DFT results

compound	space group	case	functional	remark	result
hcp lead	-	(10-10)-oriented single crystal, current in the (10-10) plane at 90° to [-12-10], completely diffuse boundary scattering at the surfaces	r2SCAN + a Boltzmann size-effect model	the phonons aren't converged; the lattice has imaginary phonons at 295 K in one or more functionals	thin-film resistivity at 295 K (5 nm thick) 30.1 μΩ cm; thin-film resistivity at 295 K (10 nm thick) 27.5 μΩ cm; thin-film resistivity at 295 K (20 nm thick) 26.2 μΩ cm
beta-MoB	Cmcm	(001) top surface, current in that plane and perpendicular to [100], single crystal with fully diffuse surfaces	r2SCAN + a Boltzmann size-effect model	not checked against measurements; its bulk resistivity comes from a calculation that missed its lab check	thin-film resistivity at 295 K (5 nm thick) 23.6 μΩ cm; thin-film resistivity at 295 K (10 nm thick) 17.8 μΩ cm; thin-film resistivity at 295 K (20 nm thick) 14.9 μΩ cm
Al2NiSc	Cmcm	(110) top surface, current in that plane and perpendicular to [1-10], single crystal with fully diffuse surfaces	r2SCAN + a Boltzmann size-effect model	not checked against measurements; its bulk resistivity comes from a calculation that missed its lab check	thin-film resistivity at 295 K (5 nm thick) 53.2 μΩ cm; thin-film resistivity at 295 K (10 nm thick) 40.0 μΩ cm; thin-film resistivity at 295 K (20 nm thick) 32.5 μΩ cm
LuNi2Ge2	I4/mmm	averaged over orientations, single crystal with fully diffuse surfaces	r2SCAN + a Boltzmann size-effect model	not checked against measurements; its bulk resistivity comes from a calculation that missed its lab check	thin-film resistivity at 295 K (5 nm thick) 37.5 μΩ cm; thin-film resistivity at 295 K (10 nm thick) 31.4 μΩ cm; thin-film resistivity at 295 K (20 nm thick) 28.3 μΩ cm; thin-film resistivity at 295 K (50 nm thick) 26.5 μΩ cm
β-brass (CuZn)	-	orientation-averaged, single crystal, diffuse surface scattering (p = 0)	r2SCAN + a Boltzmann size-effect model	not checked against measurements; its bulk resistivity comes from a calculation that missed its lab check	thin-film resistivity at 295 K (5 nm thick) 10.3 μΩ cm; thin-film resistivity at 295 K (10 nm thick) 7.28 μΩ cm; thin-film resistivity at 295 K (20 nm thick) 5.58 μΩ cm; thin-film resistivity at 295 K (50 nm thick) 4.51 μΩ cm
Pt2Si	I4/mmm	(101) top surface, current in that plane and perpendicular to [010], single crystal with fully diffuse surfaces	r2SCAN + a Boltzmann size-effect model	not checked against measurements; its bulk resistivity comes from a calculation that missed its lab check	thin-film resistivity at 295 K (5 nm thick) 13.7 μΩ cm; thin-film resistivity at 295 K (10 nm thick) 9.18 μΩ cm; thin-film resistivity at 295 K (20 nm thick) 6.62 μΩ cm
CaCu5-type SrCu5	-	orientation-averaged, single crystal, diffuse surface scattering (p = 0)	r2SCAN + spin-orbit coupling + a Boltzmann size-effect model	not checked against measurements; its bulk resistivity comes from a calculation that missed its lab check	thin-film resistivity at 295 K (5 nm thick) 24.0 μΩ cm; thin-film resistivity at 295 K (10 nm thick) 17.9 μΩ cm; thin-film resistivity at 295 K (20 nm thick) 14.6 μΩ cm; thin-film resistivity at 295 K (50 nm thick) 12.6 μΩ cm
CrB-type nickel monoboride	-	(101) surface orientation, [10-1] transport direction, no grain boundaries, purely diffuse surface scattering	r2SCAN + a Boltzmann size-effect model	not checked against measurements; its bulk resistivity comes from a calculation that missed its lab check	thin-film resistivity at 295 K (5 nm thick) 16.7 μΩ cm; thin-film resistivity at 295 K (10 nm thick) 13.5 μΩ cm; thin-film resistivity at 295 K (20 nm thick) 11.7 μΩ cm
niobium monosulfide	P-6m2	(10-11)-oriented single crystal, current in the (10-11) plane at 90° to [-12-10], completely diffuse boundary scattering at the surfaces	r2SCAN + a Boltzmann size-effect model	not checked against measurements; its bulk resistivity comes from a calculation that missed its lab check	thin-film resistivity at 295 K (5 nm thick) 25.1 μΩ cm; thin-film resistivity at 295 K (10 nm thick) 21.1 μΩ cm; thin-film resistivity at 295 K (20 nm thick) 19.1 μΩ cm
MoP	P-6m2	(0001) top surface, current in that plane and perpendicular to [11-20], single crystal with fully diffuse surfaces	r2SCAN + a Boltzmann size-effect model	not checked against measurements; its bulk resistivity comes from a calculation that missed its lab check	thin-film resistivity at 295 K (5 nm thick) 24.1 μΩ cm; thin-film resistivity at 295 K (10 nm thick) 18.3 μΩ cm; thin-film resistivity at 295 K (20 nm thick) 15.2 μΩ cm
C40 vanadium disilicide	-	(11-20)-oriented single crystal, current in the (11-20) plane at 90° to [0001], completely diffuse boundary scattering at the surfaces	r2SCAN + a Boltzmann size-effect model	not checked against measurements; its bulk resistivity comes from a calculation that missed its lab check	thin-film resistivity at 295 K (5 nm thick) 89.0 μΩ cm; thin-film resistivity at 295 K (10 nm thick) 78.6 μΩ cm; thin-film resistivity at 295 K (20 nm thick) 73.8 μΩ cm
Rh2Si	Pnma	(011) top surface, current in that plane and perpendicular to [100], single crystal with fully diffuse surfaces	r2SCAN + a Boltzmann size-effect model	not checked against measurements; its bulk resistivity comes from a calculation that missed its lab check	thin-film resistivity at 295 K (5 nm thick) 60.4 μΩ cm; thin-film resistivity at 295 K (10 nm thick) 53.3 μΩ cm; thin-film resistivity at 295 K (20 nm thick) 50.0 μΩ cm
B19 MoIr	Pmma	averaged over orientations, single crystal with fully diffuse surfaces	r2SCAN + spin-orbit coupling + a Boltzmann size-effect model	not checked against measurements; its bulk resistivity comes from a calculation that missed its lab check; the phonons aren't converged	thin-film resistivity at 295 K (5 nm thick) 21.2 μΩ cm; thin-film resistivity at 295 K (10 nm thick) 17.3 μΩ cm; thin-film resistivity at 295 K (20 nm thick) 15.3 μΩ cm; thin-film resistivity at 295 K (50 nm thick) 14.1 μΩ cm
hexagonal close-packed titanium	-	(10-11)-oriented single crystal, current in the (10-11) plane at 90° to [-12-10], completely diffuse boundary scattering at the surfaces	PBEsol + a Boltzmann size-effect model	the lattice has imaginary phonons at 295 K in one or more functionals	thin-film resistivity at 295 K (5 nm thick) 58.0 μΩ cm; thin-film resistivity at 295 K (10 nm thick) 52.5 μΩ cm; thin-film resistivity at 295 K (20 nm thick) 50.0 μΩ cm
Li2AgIn	F-43m	orientation-averaged, single crystal, diffuse surface scattering (p = 0)	r2SCAN + spin-orbit coupling + a Boltzmann size-effect model	not checked against measurements; its bulk resistivity comes from a calculation that missed its lab check	thin-film resistivity at 295 K (5 nm thick) 17.1 μΩ cm; thin-film resistivity at 295 K (10 nm thick) 12.7 μΩ cm; thin-film resistivity at 295 K (20 nm thick) 10.3 μΩ cm; thin-film resistivity at 295 K (50 nm thick) 8.86 μΩ cm
B2 ruthenium monosilicide	-	(111) surface orientation, [10-1] transport direction, no grain boundaries, purely diffuse surface scattering	r2SCAN + a Boltzmann size-effect model	not checked against measurements; its bulk resistivity comes from a calculation that missed its lab check	thin-film resistivity at 295 K (5 nm thick) 19.3 μΩ cm; thin-film resistivity at 295 K (10 nm thick) 12.7 μΩ cm; thin-film resistivity at 295 K (20 nm thick) 8.88 μΩ cm